## As2 Ge1 K2 (space group No. 72), +3% biaxial strain parallel to (001)
MACE-MPA-0 (machine-learned potential) results
strain energy per atom: 8.906 meV/atom
avg. in-plane stress (+ = tension): 1.357 GPa

## Bi1 Sb1 Sn1 Te4, 2D slab, biaxial in-plane strain ε = +3%
MACE-MPA-0 (machine-learned potential) results
strain energy per atom: 10.31 meV/atom
average in-plane stress (tensile positive): 2.173 N/m

## As1 In1, +1% strain applied along the [001] axis
PBEsol results
strain energy per atom: 0.384 meV/atom
applied uniaxial stress (σ > 0 for tension): 0.461 GPa

## Ge2 O8 Si1 Sn1 (space group No. 65), -1.5% strain applied along the [100] axis
MACE-MPA-0 (machine-learned potential) results
strain energy per atom: 2.804 meV/atom
applied uniaxial stress (σ > 0 for tension): -6.122 GPa

## Zr3GeO8 (space group Immm), -2% uniaxial strain along [010]
PET-MAD-S 1.6 (machine-learned potential) results
strain energy per atom: 6.303 meV/atom
applied uniaxial stress (σ > 0 for tension): -8.543 GPa

## Mo1 S2 Te2 W1 (space group No. 187), [11-20], [0001] shear strain component = +0.75%
MACE-MPA-0+D3(BJ) (machine-learned potential) results
strain energy per atom: 0.052 meV/atom
shear component of the stress tensor: 0.099 GPa

## WMoO6 (space group P21), +1% biaxial strain in the (001) plane
PBE results
strain energy per atom: 0.904 meV/atom
avg. in-plane stress (+ = tension): 1.060 GPa

## tetragonal PbTiO<sub>3</sub> (space group No. 99), -2% biaxial strain parallel to (001)
PBEsol results
strain energy per atom: 2.508 meV/atom
avg. in-plane stress (+ = tension): -1.796 GPa

## Al1 B1 N2 (space group No. 26), [100] axis strained by +3%, remaining dimensions unchanged
r²SCAN results
strain energy per atom: 10.19 meV/atom
applied uniaxial stress (σ > 0 for tension): 13.85 GPa

## Sn3SiC4 (space group P-43m), +1.5% biaxial strain in the (001) plane, other dimensions held
PBE results
strain energy per atom: 6.420 meV/atom
avg. in-plane stress (+ = tension): 4.652 GPa

## Ga2 N5 Sc3 (space group No. 12), -1.5% biaxial strain parallel to (100)
PET-OMAD-S+D3(BJ) (machine-learned potential) results
strain energy per atom: 6.482 meV/atom
avg. in-plane stress (+ = tension): -6.879 GPa

## Al1 Ga3 In2 N6 (space group No. 8), -3% biaxial strain parallel to (001)
SevenNet-l3i5 (machine-learned potential) results
strain energy per atom: 20.22 meV/atom
avg. in-plane stress (+ = tension): -8.622 GPa

## C3 Ge1 Si3 Sn1 (space group No. 5), +4.5% biaxial strain in (001), no Poisson relaxation
PBEsol results
strain energy per atom: 54.11 meV/atom
avg. in-plane stress (+ = tension): 12.83 GPa

## Cd2 Te3 Zn1 (space group No. 44), [001] axis strained by +1.5%, remaining dimensions unchanged
PBEsol results
strain energy per atom: 1.297 meV/atom
applied uniaxial stress (σ > 0 for tension): 0.863 GPa

## PSe (space group P-3m1), +2.25% uniaxial strain along [11-20], other dimensions held
LDA results
strain energy per atom: 4.543 meV/atom
applied uniaxial stress (σ > 0 for tension): 3.311 GPa

## Ag1 Ca1 P1 (space group No. 189), +0.5% strain applied along the [0001] axis
PBE results
strain energy per atom: 0.122 meV/atom
applied uniaxial stress (σ > 0 for tension): 0.508 GPa

## Co3 Ru1 Si8 (space group No. 65), -2.25% biaxial strain parallel to (001)
PBEsol results
remark: doubtful
strain energy per atom: 11.51 meV/atom

## Ca1 O1, +3% biaxial strain parallel to (001)
PET-MAD-S 1.6 (machine-learned potential) results
strain energy per atom: 16.73 meV/atom
avg. in-plane stress (+ = tension): 6.002 GPa

## inverse perovskite Ti<sub>3</sub>AlN, +1.5% biaxial strain in (001), no Poisson relaxation
PBE results
strain energy per atom: 6.288 meV/atom
avg. in-plane stress (+ = tension): 4.653 GPa

## As2 Fe1 Mo1 (space group No. 31), -1.5% biaxial strain parallel to (100)
PET-OMat-S (machine-learned potential) results
strain energy per atom: 4.573 meV/atom
avg. in-plane stress (+ = tension): -3.175 GPa

## Mo2 W1 (space group No. 164), -2.4% strain applied along the [0001] axis
PBEsol results
remark: doubtful
strain energy per atom: 9.128 meV/atom

## Cl9 Cs1 W3 (space group No. 147), -1.6% biaxial strain parallel to (0001)
r²SCAN results
strain energy per atom: 1.889 meV/atom
avg. in-plane stress (+ = tension): 0.237 GPa

## GeSi3O8 (space group C2/m), +2.4% biaxial strain in the (001) plane
PET-OMat-S (machine-learned potential) results
strain energy per atom: 15.21 meV/atom
avg. in-plane stress (+ = tension): 11.89 GPa

## Fe1 Ru1 S4 (space group No. 10), +1.5% biaxial strain parallel to (010)
SevenNet-l3i5 (machine-learned potential) results
strain energy per atom: 4.677 meV/atom
avg. in-plane stress (+ = tension): 3.298 GPa